Calculated properties

DFT (PBEsol) predicts that orthorhombic copper germanide (uniaxial strain ∥ [100]: -1%) has a mean atomic volume of 12.2 A^3/atom.
HSE06 hybrid DFT gives In4SnS4 (#205) a mean atomic volume of 27.6 A^3/atom.